First-principles data

Crystal  Symmetry  System  Method  Remark  Result
Ru  Fm-3m  Nb on Ru's site at the intrinsic stacking fault on (111)  RPBE on rescaled r2SCAN geometries (VASP)  not checked against measurements  E_seg at the site nearest the fault plane, negative for binding 0.159 eV; E_seg at the most stable site near the fault, negative for binding -0.043 eV
single Rh adatom on clean α-Al2O3(0001)  -  adsorbed without reacting with the surface  HSE06+D3(BJ)//r2SCAN+rVV10  the same calculation in r2SCAN+rVV10 missed its lab check  single-atom adsorption strength relative to the gas-phase atom (higher = more strongly bound) 1.91 eV
LiNbO3-type LiO3Ta  -  Ti(i)  DD-RSH-CAM  a lower state may be missing; the guest may have taken a host atom's site; a further charge may be stable; this method missed its lab check  upper limit of the stable charge-state range 4 e; lowest value of q among the stable charge states 0.00 e
the gas-phase abstraction TiF4 + SiCl3 → TiF3 + SiCl3F  -  -  ωB97M-V//ωB97X-D3(BJ)  -  ratio of the Eckart tunneling-corrected to the uncorrected rate constant for the highest TS at 100 °C 1; ratio of the Eckart tunneling-corrected to the uncorrected rate constant for the highest TS at 200 °C 1; ratio of the Eckart tunneling-corrected to the uncorrected rate constant for the highest TS at 300 °C 1; ratio of the Eckart tunneling-corrected to the uncorrected rate constant for the highest TS at 400 °C 1
AsGa  -  C(i), charge +1, spin 1/2, about C2v symmetry, nucleus: Ga with 4 As at 2.44 to 2.45 Å, 7.33 Å from the atom with the most spin, mean of 4 alike  PBEsol on HSE06 geometries  the isotropic part lacks core polarization  A_iso(⁶⁹Ga) 10.5 MHz; dipolar hyperfine coupling T(⁶⁹Ga) (A∥ = A_iso + 2T) 0.90 MHz
Hf(NEt2)4 adsorbed on hydroxylated monoclinic ZrO2(-111), with 4.5 bridging OH per nm²  -  coverage 0.56 per nm², reacted: HfC16H41N4 (with H from the surface, on O)  HSE06-D3//r2SCAN+rVV10  not checked against measurements; other products may be lower  reactive adsorption energy E_ads vs. gas-phase adsorbate (more negative = stronger binding) -2.41 eV
Si3H8 bound to the silicon-terminated (10-11) face of hexagonal-phase MoSi2  -  -  r2SCAN+rVV10//rev-vdW-DF2  the same calculation in rev-vdW-DF2 missed its lab check  surface binding energy of the adsorbate, E_b (negative if bound) -0.48 eV; reaction energy of formation from gaseous SiH4 and gaseous H2 -0.30 eV
aqueous conversion of [Cu(NO3)2(H2O)2]⁻ (tetrahedral, singlet, ligand bound by 2 O) to [Cu(NO3)2(H2O)]⁻ (T-shaped, singlet, ligand bound by 2 O)  -  balanced by liquid water; ligand, in any protonation state: nitrate  LC-ωPBE-D3(BJ)/SMD//B3LYP-D4 with no outer waters  not checked against measurements  standard Gibbs energy change at 25 °C -10.5 kJ mol⁻¹